Simulation summary

Formula, Space group, System, Theory, Remark, Result
orthorhombic Ag3PSe4, Pmn21, "Sb_Se (site 1 of 3), substituted fraction x = 1/16", DFT (PBEsol), -, substitution energy E_sub 1.0 eV
monoclinic Ir2Si2TaZr, P21/m, "Nb_Ta, substituted fraction x = 1/4", DFT (r2SCAN), -, density of electronic states g(E) within roughly 0.4 eV on either side of the Fermi level 0.449 states/eV per atom
tetragonal FeIr2Ti3, P4/mmm, -, DFT (PBEsol), -, bulk modulus B0 233 GPa
tetragonal AgSi2SrZn, I-4m2, -, DFT (PBEsol), -, density of electronic states g(E) within roughly 0.4 eV on either side of the Fermi level 0.228 states/eV per atom
tetragonal Al2CuLiSe4, I-42m, "neutral V_Cu, simulation box of 32 atoms", vdW-DF2, doubtful, total spin moment per cell 0.135 μ_B; maximum site-projected spin moment 0.066 μ_B
Ru2BiPb3, C2/m, -, PET-MAD-S 1.6 (machine-learned potential), doubtful, elastic-constant Debye temperature TD 193.3 K
cubic F6LiRb2V, Fm-3m, "Ni_V, substituted fraction x = 1/4", DFT (r2SCAN), "doubtful: the average over energy may be far from the value at the Fermi level itself, and can even change the other way", density of electronic states g(E) within roughly 0.4 eV on either side of the Fermi level 0.234 states/eV per atom
monoclinic C5GeSi4Sn2, P2, "neutral C_Ge, simulation box of 48 atoms", DFT (r2SCAN), -, calculated largest gap near EF 0.896 eV; calculated energy separation between the highest filled and lowest empty states 0.896 eV